Calculations on a C atom (bonded to 3 H and C; one of 2 alike) of intact adsorbed AlMe2(OiPr) on bare β-Si3N4(0001) (coverage 0.67 per nm²) with HSE06 ΔSCF on r2SCAN+rVV10 geometries (remark: its lab check passed, but had no case like this; the surface is metastable, as it has a lower form; at best metastable, as a reacted form is lower) yield a binding energy Eb of the carbon 1s level with respect to the vacuum level of the surface without adsorbates (calibrated to one measured line) of 291.08 eV.
With PBEsol ΔSCF on r2SCAN+rVV10 geometries, we obtain for a C atom (in C2H6Al; bonded to 3 H and Al; one of 2 alike) of the adsorbed product of the step O-H* + AlMe3 → O-AlMe2* + CH4 on hydroxylated wurtzite ZnO(10-10) with 3.0 terminal OH, 3.0 bridging OH and 3.0 H2O per nm² (adsorbed at an areal density of 0.75/nm²) (remark: its lab check passed, but had no case like this; the product may have lower forms) a binding energy Eb of the carbon 1s level with respect to the vacuum level of the surface without adsorbates (calibrated to one measured line) of 287.86 eV.
Calculations on a C atom (bonded to 3 H and N; one of 2 alike) of intact adsorbed SiMe3(NMe2) on clean amorphous Al2O3 (adsorbed at an areal density of 0.90/nm²) with r2SCAN ΔSCF on r2SCAN+rVV10 geometries (remark: its lab check passed, but had no case like this; one small patch, and a learned potential made the glass; at best metastable, as a reacted form is lower) yield a binding energy Eb of the carbon 1s level with respect to the vacuum level of the surface without adsorbates (calibrated to one measured line) of 291.77 eV.
Calculations on a C atom (in C2H5Zn; bonded to 3 H and C) of the adsorbed product of the step C-H* + ZnEt2 → C-ZnEt* + C2H6 on diamond(111) face saturated with one H per topmost C atom (adsorbed at an areal density of 1.14/nm²) with PBEsol ΔSCF on r2SCAN+rVV10 geometries (remark: its lab check passed, but had no case like this; the product may have lower forms) yield a binding energy Eb of the carbon 1s level with respect to the vacuum level of the surface without adsorbates (calibrated to one measured line) of 289.05 eV and an EB(C 1s) − EB(substrate C 1s) of 0.67 eV.
With PBEsol ΔSCF on r2SCAN+rVV10 geometries, we obtain for a C atom (bonded to 2 H, N and C) of intact adsorbed HNEtMe on clean Cu(111) surface (adsorbed at an areal density of 1.14/nm²) (remark: its lab check passed, but had no case like this; the hole is probably overscreened in this small cell) a C 1s core-level binding energy relative to EF (calibrated against one experimental peak) of 285.87 eV.
With PBEsol ΔSCF on r2SCAN+rVV10 geometries, we obtain for a C atom (bonded to 3 H and O; one of 4 alike) of intact adsorbed Ti(OMe)4 on a-HfO2 with OH coverage of 6.7 nm⁻² (adsorbed at an areal density of 0.84/nm²) (remark: its lab check passed, but had no case like this; one small patch, and a learned potential made the glass; a bond of the surface opens) a binding energy Eb of the carbon 1s level with respect to the vacuum level of the surface without adsorbates (calibrated to one measured line) of 290.50 eV.
With r2SCAN ΔSCF on r2SCAN+rVV10 geometries, we obtain for a C atom (in C2H5O; bonded to 3 H and C) of the adsorbed product of the step OH* + EtOH → OEt* + H2O on OH-terminated anatase TiO2(001) (4.7 terminal OH nm⁻²) (adsorbed at an areal density of 0.78/nm²) (remark: the real surface's full reconstruction is left out; the product may have lower forms) a binding energy Eb of the carbon 1s level with respect to the vacuum level of the surface without adsorbates (calibrated to one measured line) of 290.07 eV.
Calculations on a C atom (bonded to 3 H and N; one of 6 alike) of intact adsorbed SiH(NMe2)3 on dried amorphous SiO2 substrate with exposed, strained silicon sites and 1.4 × 10¹⁴ free OH groups per cm² (adsorbed at an areal density of 0.69/nm²) with HSE06 ΔSCF on r2SCAN+rVV10 geometries (remark: its lab check passed, but had no case like this; one small patch, and a learned potential made the glass; the surface is metastable, as it has a lower form; at best metastable, as a reacted form is lower) yield a binding energy Eb of the carbon 1s level with respect to the vacuum level of the surface without adsorbates (calibrated to one measured line) of 292.08 eV.
Calculations on a C atom (in CH3; bonded to 3 H, and to Si of the surface) of reacted AlMe2Cl (split into CH3AlBrCl (with Br from the slab, with no bond to the surface) and CH3 (on Si)) on silicon (100) surface in the 2×1 reconstruction with one bromine atom bonded to each dimer atom (adsorbed at an areal density of 0.85/nm²) with r2SCAN ΔSCF on r2SCAN+rVV10 geometries (remark: its lab check passed, but had no case like this; other products may be lower) yield a binding energy Eb of the carbon 1s level with respect to the vacuum level of the surface without adsorbates (calibrated to one measured line) of 288.62 eV.
Calculations on a C atom (bonded to 2 H, N and C) of intact adsorbed BuNH2 on clean W(110) surface (adsorbed at an areal density of 0.88/nm²) with PBEsol ΔSCF on r2SCAN+rVV10 geometries (remark: its lab check passed, but had no case like this) yield a C 1s core-level binding energy relative to EF (calibrated against one experimental peak) of 285.92 eV.
With HSE06 ΔSCF on r2SCAN+rVV10 geometries, we obtain for a C atom (bonded to 3 H and Si; one of 2 alike) of intact adsorbed SiMe3(NMe2) on AlN(0001), with three F for every four top Al atoms (coverage 1.00 per nm²) (remark: its lab check passed, but had no case like this; the slab has an unscreened polarization field; the slab's own field lowers the top's lines by roughly 0.55 eV against the substrate's; a bond of the surface opens) a binding energy Eb of the carbon 1s level with respect to the vacuum level of the surface without adsorbates (calibrated to one measured line) of 289.71 eV.
Calculations on a C atom (in C7H9Ru; bonded to 3 C and Ru) of the adsorbed product of the step Ru(EtCp)2 → Ru(EtCp)* + EtCp* on clean Ru(0001) surface (adsorbed at an areal density of 0.99/nm²) with RPBE ΔSCF on r2SCAN+rVV10 geometries (remark: its lab check passed, but had no case like this; the product may have lower forms) yield a C 1s core-level binding energy relative to EF (calibrated against one experimental peak) of 284.54 eV.